DFT results

Compound	Symmetry	Case	Theory	Remark	A_iso(¹⁷⁷Hf) [MHz]	¹⁷⁷Hf anisotropic hyperfine parameter b (A∥ = a + 2b) [MHz]
orthorhombic HfO2	Pca21	Ta incorporated on the Hf sublattice adjacent to Al incorporated on the Hf sublattice, charge +1, spin 1/2, about C1 symmetry, nucleus: Hf with 7 O at 2.01 to 2.33 Å, 2.33 Å from the atom with the most spin	DD-PBE0 on HSE06 geometries	the electron may be partly the host's own; the isotropic part lacks core polarization	-8.02	-0.18